Calculated properties

Task: estimate the DFT (PBEsol) result for substitutional Hf (Au site) at the 1/2⟨110⟩ dislocation of 60° character in gold in Fm3̄m (b = 1/2⟨110⟩, line direction ⟨110⟩, slip plane (111), defect spacing of 8.7 Å along the line).
Answer: nearest-neighbor distance of Hf at the dislocation core 2.82 Å, Löwdin charge on Hf at the dislocation core -0.13 e, separation between the most favourable binding site and the centre of the dislocation core 3.0 Å and excess Voronoi volume of the lowest-energy site, evaluated in the undecorated dislocation core 3.0 %